Simulation summary

[DFT (PBEsol)] bare Mo(110), band of the rock of CH3 bonded to three Mo (mixed with the torsion of CH3 bonded to three Mo; the lower in wavenumber of 2 such; one mode per cell) at the reacting site before the step Me* + H* → CH4 (earlier: CH4 dissociates at a bond to H), 1.1 nm² cell (remark: not checked against measurements): out-of-plane IR intensity per cell = 0.0 km/mol
[rev-vdW-DF2] (101)-oriented alpha-cristobalite SiO2 with 4.9 Q3 Si-OH surface sites per nm², band of the O-H stretch of OH bonded to Si (one mode per cell) at the reacting site after the step O-HfCl3* + H2 → O-HfHCl2* + HCl (earlier: HfCl4 binds at O-H and loses Cl as HCl), 1.6 nm² cell (remark: not checked against measurements; the product may have lower forms): out-of-plane IR intensity per cell = 53 km/mol
[rev-vdW-DF2] hydroxylated alpha-Al2O3 (0001) carrying 15.3 × 10¹⁴ bridging OH/cm², band of the O-H stretch of hydrogen-bonded OH bonded to two Al (2 modes per cell) at the reacting site before the step O-H* + (O)2HfCl2* → (O)3HfCl* + HCl (earlier: HfCl4 binds at O-H and loses Cl as HCl, then the grafted group loses Cl as HCl to another O-H), 1.4 nm² cell (remark: not checked against measurements): out-of-plane IR intensity per cell = 99 km/mol
[DFT (PBEsol)] Si0.5Ge0.5(100), with OH on each dimer's Si and H on its Ge, on alternate sides of the row, band of the Ge-H stretch of GeH bonded to three Si (one mode per cell) at the reacting site after the step O-H* + HfCl4 → O-HfCl3* + HCl, 1.2 nm² cell (remark: not checked against measurements; one random arrangement of the alloy; the product may have lower forms; rough, from few k-points): sum of the two in-plane components of the infrared intensity per cell = 25 km/mol
[DFT (PBEsol)] otherwise H-covered 4H-SiC(11-20), band of the Si-H stretch of SiH bonded to three C (the higher in wavenumber of 2 such; 2 modes per cell) beside the reacting site before the step SiH4(g) → SiH3* + H* (at two bonded surface atoms (bare Si and bare C)), 1.1 nm² cell (remark: not checked against measurements): out-of-plane IR intensity per cell = 35 km/mol
[rev-vdW-DF2] otherwise H-terminated Si(110), band of the Ge-Si stretch of SiH2 bonded to Cl and Ge (one mode per cell) at the reacting site after the step SiH2Cl2(g) → SiH2Cl* + Cl* (at two bonded surface atoms (bare Si and bare Ge)), 1.3 nm² cell (remark: not checked against measurements; the product may have lower forms; less sure, as it couples to atoms that were held): out-of-plane IR intensity per cell = 0.0 km/mol
[r2SCAN+rVV10] β-Si3N4(0001) with 6.0 NH2 and 6.0 NH per nm², band of the bend of NH bonded to two Si (mixed with the torsion of NH2 bonded to Si; the 3rd highest in wavenumber of 3 such; one mode per cell) at the reacting site before the step N-HfCl3* + NH3 → N-HfCl2(NH2)* + HCl (earlier: HfCl4 binds at N-H and loses Cl as HCl), 1.5 nm² cell (remark: not checked against measurements): out-of-plane IR intensity per cell = 0.5 km/mol
[r2SCAN+rVV10] amorphous HfO2 surface model (OH coverage = 6.7 nm⁻²), band of the skeletal bend at Hf bonded to six O (mixed with the skeletal bend at Hf bonded to Cl and six O; antisymmetric Hf-O stretch of OH bonded to two Hf; one mode per cell) at the reacting site after the step O-H* + O-HfCl3* → (O)2HfCl2* + HCl (earlier: HfCl4 binds at O-H and loses Cl as HCl), 1.2 nm² cell (remark: not checked against measurements; one small patch, and a learned potential made the glass; the product may have lower forms; less sure, as it couples to atoms that were held): out-of-plane IR intensity per cell = 1.6 km/mol
[rev-vdW-DF2] Ge(100)-(2×1) with the dangling bond of each dimer atom saturated by H, band of the rock of CH3 bonded to C (mixed with the rock of CH3 bonded to N; C-C stretch of CH3 bonded to C; the highest in wavenumber of 3 such; 2 modes per cell) at the reacting site after the step Ge-H* + Hf(NEtMe)4 → Ge-Hf(NEtMe)3* + HNEtMe, 1.3 nm² cell (remark: not checked against measurements; the product may have lower forms): out-of-plane IR intensity per cell = 0.1 km/mol
[rev-vdW-DF2] amorphous InGaZnO4 with 6.9 OH per nm², band of the bend of OH bonded to Ga and In (mixed with the bend of OH bonded to two Zn; the 3rd highest in wavenumber of 4 such; one mode per cell) at the reacting site before the step O-H* + MoO2Cl2 → O-MoO2Cl* + HCl, 1.2 nm² cell (remark: not checked against measurements; one small patch, and a learned potential made the glass): out-of-plane IR intensity per cell = 1.4 km/mol
[r2SCAN+rVV10] Ru(0001) (clean), band of the C-C stretch of CH3 bonded to C (the highest in wavenumber of 3 such; 2 modes per cell) at the reacting site after the step Cu(acac)2 → Cu(acac)* + acac*, 1.0 nm² cell (remark: not checked against measurements; the product may have lower forms): out-of-plane IR intensity per cell = 20 km/mol
[r2SCAN+rVV10] Cu(100) (clean), band of the antisymmetric N-C stretch of CH3 bonded to N (mixed with the rock of CH3 bonded to N; one mode per cell) at the reacting site after the step SiMe3(NMe2) → SiMe3* + NMe2*, 1.0 nm² cell (remark: not checked against measurements; the product may have lower forms): out-of-plane IR intensity per cell = 0.0 km/mol
[DFT (PBEsol)] hydroxylated bixbyite Y2O3(111) surface with 3.1 bridging OH/nm², band of the skeletal bend at Mo bonded to Cl and three O (mixed with the skeletal bend at Y bonded to six O; Y-O stretch of O bonded to Mo and Y; 2 modes per cell) at the reacting site after the step O-H* + MoO2Cl2 → O-MoO2Cl* + HCl, 1.9 nm² cell (remark: not checked against measurements; the product may have lower forms; rough, from few k-points): sum of the two in-plane components of the infrared intensity per cell = 35 km/mol
[DFT (PBEsol)] W(110) (clean), band of the symmetric W-O stretch of O bonded to C and two W (one mode per cell) at the reacting site after the step Ru(dmbd)(CO)3 → Ru(dmbd)(CO)2* + CO* (dmbd = 2,3-dimethylbutadiene), 1.1 nm² cell (remark: not checked against measurements; the product may have lower forms): out-of-plane IR intensity per cell = 1.6 km/mol
[DFT (PBEsol)] Ir(111) (clean), band of the bend of CH bonded to two C and Ru (the 6th highest in wavenumber of 6 such; 3 modes per cell) at the reacting site after the step RuCp2 → Ru(C5H5)* + C5H5*, 1.0 nm² cell (remark: not checked against measurements; the product may have lower forms): out-of-plane IR intensity per cell = 24 km/mol